First-principles data

Q: What does harmonic transition-state theory on r2SCAN+rVV10//rev-vdW-DF2 give for the reaction dmpd* + O* → CH3C(CH)CHC(CH2)CH3* + OH* on Ru(0001) (dmpd: 2,4-dimethylpentadienyl) (remark: the same calculation in rev-vdW-DF2 missed its lab check on barriers)?
A: The log10(k$_f$/s⁻¹) at 200 °C, per site at unit coverages is -1.9, the log10(k$_f$/s⁻¹) at 300 °C, per site at unit coverages is 0.8, the log10(k$_f$/s⁻¹) at 400 °C, per site at unit coverages is 2.6 and the lg(k$_{rev}$/s⁻¹) at 300 °C, site-normalised, unit coverages is 3.7.

Task: estimate the harmonic transition-state theory on RPBE//rev-vdW-DF2 result for the decomposition of surface-bound H$_2$ to 2 surface-bound hydrogen atoms on the Mo(321) facet (remark: it probably has a faster way to split).
Answer: log₁₀ of the forward rate constant k$_f$ (s⁻¹) at 200 °C 13.0, log₁₀ of the forward rate constant k$_f$ (s⁻¹) at 300 °C 13.1, log₁₀ of the forward rate constant k$_f$ (s⁻¹) at 400 °C 13.1, lg(k$_{rev}$/s⁻¹) at 300 °C, site-normalised, unit coverages 3.7 and log10 of the fraction of gas-phase collisions with the surface that lead to reaction at 300 °C -0.1

Q: What does harmonic transition-state theory on rev-vdW-DF2 give for the elementary step OH* + * → H* + O* on Rh(211) with 7.5 O/nm² pre-adsorbed (surface cell area 1.07 nm²) (remark: this method missed its lab check on clean surfaces' barriers)?
A: The log₁₀ of the forward rate constant k$_f$ (s⁻¹) at 200 °C is 2.1, the log₁₀ of the forward rate constant k$_f$ (s⁻¹) at 300 °C is 4.0, the log₁₀ of the forward rate constant k$_f$ (s⁻¹) at 400 °C is 5.4 and the lg(k$_{rev}$/s⁻¹) at 300 °C, site-normalised, unit coverages is 11.0.

Task: estimate the harmonic transition-state theory on optB88-vdW//rev-vdW-DF2 result for the reaction Zn(hfac)* → Zn* + hfac* on Ir(111) (hfac: hexafluoroacetylacetonate) (remark: the same calculation in rev-vdW-DF2 missed its lab check on barriers).
Answer: log₁₀ of the forward rate constant k$_f$ (s⁻¹) at 200 °C 6.8, log₁₀ of the forward rate constant k$_f$ (s⁻¹) at 300 °C 7.7, log₁₀ of the forward rate constant k$_f$ (s⁻¹) at 400 °C 8.4 and lg(k$_{rev}$/s⁻¹) at 300 °C, site-normalised, unit coverages 11.5